Computed values

alpha-Al2O3, C_O-Cu_i; PBE0 (remark: a level of C_O–Cu_i may be missing); association energy for (C_O–Cu_i) (q = +1) from C_O (q = 0) + Cu_i (q = +1) (energy released on pairing) 1.74 eV; association energy for (C_O–Cu_i) (q = 0) from C_O (q = -1) + Cu_i (q = +1) (energy released on pairing) 1.92 eV; association energy for (C_O–Cu_i) (q = -1) from C_O (q = -2) + Cu_i (q = +1) (energy released on pairing) 2.32 eV
cassiterite (SnO2), Sb_Sn-Ta_Sn; DFT-r2SCAN; association energy for (Sb_Sn–Ta_Sn) (q = +2) from Sb_Sn (q = +1) + Ta_Sn (q = +1) (energy released on pairing) -0.32 eV
monoclinic HfO2 [P21/c], Ba on Hf's site next to interstitial Li; DFT-r2SCAN; association energy for (Ba_Hf–Li_i) (q = -1) from Ba_Hf (q = -2) + Li_i (q = +1) (energy released on pairing) 0.68 eV
hafnon (HfSiO4), P_Si-Y_Hf; PBE0 (remark: some electrons of P_Si–Y_Hf(-4) may be the host's own; P_Si–Y_Hf(-4) may not be converged; some electrons of P_Si(-3) may be the host's own); association energy for (P_Si–Y_Hf) (q = -4) from P_Si (q = -3) + Y_Hf (q = -1) (energy released on pairing) -0.63 eV
hexagonal La2O3 [P-3m1, No. 164], N_O-N_O; DFT-r2SCAN (remark: the host may rearrange around N_O(+2); a level of N_O–N_O may be missing); association energy for (N_O–N_O) (q = +2) from N_O (q = 0) + N_O (q = +2) (energy released on pairing) 3.41 eV
monoclinic ZrO2 [P21/c], Cl on O's site next to interstitial F; DFT-HSE06 (remark: the host may rearrange around F_i(0); F_i can rearrange into a lower defect); association energy for neutral pair from neutral constituents (energy released on pairing) 4.38 eV
α-quartz SiO2 [P3221], Ge on Si's site next to S on O's site; DFT-HSE06 (remark: Ge_Si–S_O(+3) may not be converged; the host may rearrange around Ge_Si–S_O(+3); S_O(+2) may not be converged; the host may rearrange around S_O(+2)); association energy for (Ge_Si–S_O) (q = +3) from Ge_Si (q = 0) + S_O (q = +2) + h⁺ (energy released on pairing) 1.34 eV
beta-Ga2O3, Be_Ga-N_O; DFT-r2SCAN (remark: Be_Ga–N_O(+2) has rearranged away from the named sites; the host may rearrange around Be_Ga–N_O(+2)); association energy for (Be_Ga–N_O) (q = +2) from Be_Ga (q = 0) + N_O (q = +2) (energy released on pairing) 1.56 eV